At the LAK on r²SCAN geometries level, an O atom (bonded to 1 In and 2 Ga; to 1 In, 2 Ga and 1 Zn without the defect; 3.84 Å from the defect) at interstitial H (charge -1; as a hydroxyl; nearest metals Ga at 2.4 Å, In at 2.6 Å, Ga at 2.7 Å, Ga at 2.9 Å and Zn at 3.1 Å) in melt-quenched amorphous InGaZnO4 (quench rate 3 K/ps) (remark: such values missed their lab check; a learned potential made the glass; metals trap two of the electrons, and in HSE06 such forms are almost never as stable as charge +1; the sign means little, as η is near 1) shows a ¹⁷O NMR quadrupolar coupling parameter C_Q of 4.63 MHz.